Simulation summary

amorphous InGaZnO$_{4}$ with a surface OH density of 6.9 nm⁻², reaction O-H* + InMe2(dmp) → O-InMe(dmp)* + CH4 (first ligand exchange; dmp = 3-dimethylaminopropyl), 1.16 nm² supercell
functional: r2SCAN+rVV10
remark: a bond of the adsorbed molecule has already changed; includes a rearrangement of the surface; one patch of a glass that a learned potential made
zero-point energy correction to the adsorption energy before reaction: 0.01 eV

adsorbate-free Nb(110), reaction W(CO)6 → W(CO)5* + CO* (dissociative adsorption), 1.23 nm² surface cell
functional: r2SCAN+rVV10
zero-point energy correction to the adsorption energy before reaction: -0.09 eV

Cl-terminated Si(100)-(2×1), one Cl per dimer atom, etch step (*Si)2SnCl2 + Cl(g) → (*Si)SnCl3 + *Si• (Cl• breaking the Sn-Si back bond, from the Sn side; once the site has reacted with 1 Cl2; Sn in place of the reacting Si atom), 1.18 nm² surface cell
functional: r2SCAN+rVV10
remark: includes the strain of a crowded layer; without the halogen atom's spin-orbit coupling
zero-point correction to the adsorption energy before reaction: 0.01 eV
zero-point contribution to the reaction energy, referenced to the separated reactants and taken to the product: 0.03 eV

(101) surface of α-cristobalite SiO$_{2}$ with 4.9 Q³ silanols per nm², reaction Mg-O-H* + Sn(NMe2)4 → Mg-O-Sn(NMe2)3* + HNMe2 (next cycle's ligand exchange; following O-H* + MgCp2 → O-Mg(C5H5)* + CpH and then O-Mg(C5H5)* + H2O → O-Mg(OH)* + CpH; the grafted Mg is bonded to two O and one OH of the surface), 1.63 nm² supercell
functional: r2SCAN+rVV10
remark: includes a rearrangement of the surface; the reference surface relaxed to a lower form; the starting fragment isn't quite the equation's
zero-point energy correction to the adsorption energy before reaction: 0.03 eV

Ge(100)-(2×1), with one I on each dimer atom, etch step (*Ge)2(*GeI)GeI + I(g) → (*Ge)2GeI2 + *GeI• (I• breaking the Ge-Ge dimer bond), 1.28 nm² cell
functional: r2SCAN+rVV10
remark: without the halogen atom's spin-orbit coupling
zero-point correction to the adsorption energy before reaction: 0 eV

hydroxylated ZrO$_{2}$($\bar{1}$11) of the monoclinic phase, with 4.5 bridging OH groups per nm², reaction O-H* + Zr(OMe)4 → O-Zr(OMe)3* + MeOH (first ligand exchange), 1.33 nm² supercell
functional: r2SCAN+rVV10
remark: includes a rearrangement of the surface
zero-point energy correction to the adsorption energy before reaction: 0.01 eV

bare α-Al$_{2}$O$_{3}$(0001) slab, etch step CF3I(g) → CF3 (on 1 O) + I (on 1 Al), with the surface's O-Al and O-Al formed (CF3I breaking its C-I bond), 1.37 nm² surface cell
functional: r2SCAN+rVV10
ZPE correction to the reactant adsorption energy: 0.01 eV
vibrational zero-point correction to the product energy with respect to the infinitely separated reactants: 0.05 eV

β-Si$_{3}$N$_{4}$(0001) with 6.0 Si-H and 6.0 NH per nm², etch step (*N)2(*NH)SiH + HCl(g) → (*N)2SiHCl···*NH2 (HCl adding across the Si-N back bond (to *NH)), 1.50 nm² surface cell
functional: r2SCAN+rVV10
ZPE correction to the reactant adsorption energy: 0.05 eV